DFT results

Crystal  Symmetry  Case  Theory  Remark  Result  measured
InGa<sub>3</sub>P<sub>3</sub>As  R3m  -  LDA  -  mean atomic volume 22 Å3/atom  -
AlGa<sub>3</sub>TiO<sub>8</sub>  Cm  -  HSE06  -  computed minimum direct band gap 4.290 eV  -
MgGeP<sub>2</sub>  I-42d  +1% isotropic strain within the (100) plane  HSE06  -  computed minimum direct band gap 2.175 eV; strain energy 1.428 meV per atom; mean in-plane stress σ<sub>∥</sub> (positive = tensile) 1.026 GPa  unstrained MgGeP2 (sphalerite, F-43m): band gap 2.0 eV
CdPbSnSe<sub>2</sub>Te  Imm2  -  HSE12s  doubtful: the cell and its end members may not have kept one structure  energy relative to the composition-weighted average of Pb<sub>2</sub>SnSe<sub>2</sub>Te and Cd<sub>2</sub>SnSe<sub>2</sub>Te in their Immm forms 5.223 meV per atom  -
Ge2TiCl8  C2/m  -  vdW-DF3-opt1  doubtful: it includes the strain energy of another functional's geometry  enthalpy of formation -1.3 eV atom⁻¹  -
B4P3N  Imm2  +1% biaxial strain in the (010) plane  GFN1-xTB (tight binding)  -  lowest q = 0 optical phonon frequency ν<sub>opt</sub> (minus sign if imaginary) -180.4 cm-1  -
Sn<sub>3</sub>S<sub>2</sub>Se<sub>4</sub>  P-3m1  -  r2SCAN+D3(BJ)  without LO-TO splitting  maximum zone-center phonon frequency (no LO-TO splitting) 333 cm-1  -
CsRbAu<sub>2</sub>Te<sub>2</sub>Se<sub>4</sub>  C2  +1% [100] uniaxial strain  PBEsol  -  strain energy 0.231 meV per atom; longitudinal stress in uniaxial tension (+) or compression (−) 0.240 GPa  -
Cd<sub>4</sub>Mg<sub>2</sub>STe<sub>5</sub>  P3m1  -  r2SCAN+D3(BJ)  doubtful: it includes the strain energy of another functional's geometry  enthalpy of formation -0.7 eV atom⁻¹  -
In2Ga4NP4As  P1  +0.5% biaxial strain in the (100) plane  PBEsol  -  lowest q = 0 optical phonon frequency ν<sub>opt</sub> (minus sign if imaginary) 63.14 cm-1  -
AgCuIn  I4mm  -4.5% biaxial strain in the (100) plane  optB88-vdW  -  mean atomic volume 17 Å3/atom  -
TiNiCu2  P4/nmm  -  LDA (VWN)  -  computed energy gap 0.0 eV  -
Na<sub>2</sub>ThAs<sub>2</sub>  P-3m1  -  HSE06  doubtful  direction-averaged hole mass m<sub>h</sub> (harmonic mean) 0.402 m0  -
SrPbCu2O2S2  P3m1  -  LDA  -  mean atomic volume 17 Å3/atom  -
Ir2RhAl3  Cmmm  -  PET-OMat-S (machine-learned potential)  -  bulk modulus B<sub>0</sub> 215 GPa  -
Mg2Sc3AlO8  R-3m  -  r2SCAN  without LO-TO splitting  maximum zone-center phonon frequency (no LO-TO splitting) 665 cm-1  -